PET-MAD-S 1.6 (machine-learned potential) gives MgCdSeTe (space group R3m) a Hill shear modulus of 15.45 GPa, a Hill Young's modulus E_H of 41.31 GPa, a C11 of 66.43 GPa, a C12 of 31.17 GPa, a C13 of 28.53 GPa and a C33 of 70.82 GPa.